We ran r2SCAN+rVV10 on the (110) surface of AgCd2AlSe4 in I-42m (ending in AgAlSe2 over Se, from the bulk band edges) and found that its VBM depth below vacuum is 5.93 eV.
When a random alloy of LaV0.5Co0.5O3 in Pnma is calculated with HSE06, the calculated energy gap is 2.24 eV.
When Ta$_{Ti}$ in rutile TiO$_{2}$ in No. 136 is calculated with r2SCAN with HSE06 band edges (remark: further charges may be stable), the number of unpaired electrons in the +1 charge state is 0.00 and the number of unpaired electrons in the 0 charge state is 1.
We ran r2SCAN+U on the (10$\bar{1}$) Cs$_{2}$CrH$_{4}$F$_{10}$ surface in No. 14 (outermost layer H, subsurface F, F and F) and found that its Cr magnetic moment (topmost sites, within atomic spheres) is 1.59 μ_B.
When the (110) surface of Ca2Ir3Al9 in Cmcm (ending in Al over CaIr2Al5) is calculated with r²SCAN, the vacuum work function is 4.33 eV.
We ran r2SCAN+rVV10 on the (10-11) surface of CaMg2Bi2 in P-3m1 (ending in Mg over Bi) and found that its direction-averaged surface stress (tensile positive) is 0.4 N/m.
We ran r2SCAN+rVV10 with HSE06 band edges on N$_{O}$ in C$_{14}$H$_{11}$LiO$_{4}$ in No. 2 (Wyckoff position 2i (0.47, 0.93, 0.12)) and found that its number of unpaired electrons in the 0 charge state is 1 and its number of unpaired electrons in the -1 charge state is 0.00.
When the (01$\bar{1}$2) surface plane of NiIr$_{2}$F$_{9}$ (nickel iridium fluoride) in No. 150 (outermost layer half a plane of NiF, subsurface F) is calculated with r²SCAN, the direction-averaged surface stress (tensile positive) is 0.5 N/m.